First-principles data

Calculations on solid Ti(C4H9O)(C6H6NO)2(OiPr) (C4H9O has SMILES CC(C)C[O-], C6H6NO has SMILES [O-]Cc1ccccn1) (molecular crystal, space group P21/c, 4 formula units per primitive cell) with rev-vdW-DF2 yield a mean Ti-O bond length of 1.892 Å, a mean Ti-N bond length of 2.268 Å, a shortest intermolecular O-H contact of 2.25 Å, a shortest intermolecular H-H contact of 2.02 Å, a shortest intermolecular C-H contact of 2.76 Å and a shortest intermolecular Ti-C contact of 4.28 Å.

Calculations on solid Ti(C5Me5)2(OtBu) (molecular crystal, SG P21/c, 4 f.u./primitive cell) with rev-vdW-DF2 yield a mean Ti-O bond length of 1.871 Å, a mean Ti-C bond length of 2.432 Å, a shortest intermolecular C-H contact of 2.51 Å, a shortest intermolecular H-H contact of 2.16 Å and a shortest intermolecular C-C contact of 3.57 Å.